DFT results

According to HSE06 + spin-orbit coupling, HfZr2Pd4As4 in Pm has an intrinsic S at T = 300 K (DOS scattering model) of 2 uV/K, an intrinsic S at T = 600 K (DOS scattering model) of 5 uV/K and an intrinsic S at T = 900 K (DOS scattering model) of 7 uV/K.
According to r²SCAN + spin-orbit coupling, AgCuZnSiTe4 in I-4 (remark: The undoped crystal's own electrons and holes change the coefficient by 10 μV/K or more up to 10¹⁹ per cm³ at 600 K and up to 10¹⁹ at 900 K, and the second set's often at heavier doping and lower temperature too. Those values, of which some even have their sign reversed, hang on the gap, and on giving electrons and holes the same relaxation time. r2SCAN usually makes a gap too narrow. HSE06 gives these bands a gap of 0.79 eV) has an intrinsic S at T = 300 K (DOS scattering model) of -332 uV/K, an intrinsic S at T = 600 K (DOS scattering model) of -191 uV/K and an intrinsic S at T = 900 K (DOS scattering model) of -149 uV/K.
At the HSE06 + spin-orbit coupling level, CuInTeS in R3m shows an intrinsic S at T = 300 K (DOS scattering model) of -28 uV/K, an intrinsic S at T = 600 K (DOS scattering model) of -26 uV/K and an intrinsic S at T = 900 K (DOS scattering model) of -22 uV/K.
According to r²SCAN + spin-orbit coupling, PbSe in P63mc (remark: The undoped crystal's own electrons and holes change the coefficient by 10 μV/K or more up to 10¹⁸ per cm³ at 300 K, up to 10¹⁹ at 600 K and up to 10²⁰ at 900 K, and the second set's often at heavier doping and lower temperature too. Those values, of which some even have their sign reversed, hang on the gap, and on giving electrons and holes the same relaxation time. r2SCAN usually makes a gap too narrow. HSE06 gives these bands a gap of 0.11 eV) has an intrinsic S at T = 300 K (DOS scattering model) of 129 uV/K, an intrinsic S at T = 600 K (DOS scattering model) of 52 uV/K and an intrinsic S at T = 900 K (DOS scattering model) of 23 uV/K.
According to r²SCAN + spin-orbit coupling, silver plumbite in C2/c has an intrinsic S at T = 900 K (DOS scattering model) of -802 uV/K.
According to r²SCAN + spin-orbit coupling, Sb2SeS2 in Pnma (remark: The undoped crystal's own electrons and holes change the coefficient by 10 μV/K or more up to 10¹⁸ per cm³ at 600 K and up to 10¹⁹ at 900 K, and the second set's often at heavier doping and lower temperature too. Those values, of which some even have their sign reversed, hang on the gap, and on giving electrons and holes the same relaxation time. r2SCAN usually makes a gap too narrow. HSE06 gives these bands a gap of 0.73 eV) has an intrinsic S at T = 300 K (DOS scattering model) of 668 uV/K, an intrinsic S at T = 600 K (DOS scattering model) of 344 uV/K and an intrinsic S at T = 900 K (DOS scattering model) of 184 uV/K.
According to r²SCAN + spin-orbit coupling, 1T'-molybdenum ditelluride (remark: The undoped crystal's own electrons and holes change the coefficient by 10 μV/K or more up to 10²⁰ per cm³ at 300 K, up to 10²¹ at 600 K and up to 10²¹ at 900 K, and the second set's often at heavier doping and lower temperature too. Those values, of which some even have their sign reversed, hang on the overlap, and on giving electrons and holes the same relaxation time. r2SCAN can close a real gap. HSE06 gives these bands no gap) has an intrinsic S at T = 300 K (DOS scattering model) of -62 uV/K, an intrinsic S at T = 600 K (DOS scattering model) of -43 uV/K and an intrinsic S at T = 900 K (DOS scattering model) of -15 uV/K.
At the r²SCAN + spin-orbit coupling level, silver(I) chromate in Fd-3m (remark: The undoped crystal's own electrons and holes change the coefficient by 10 μV/K or more up to 10¹⁸ per cm³ at 900 K, and the second set's often at heavier doping and lower temperature too. Those values hang on the gap, and on giving electrons and holes the same relaxation time. r2SCAN usually makes a gap too narrow. HSE06 gives these bands a gap of 2.42 eV) shows an intrinsic S at T = 900 K (DOS scattering model) of 413 uV/K.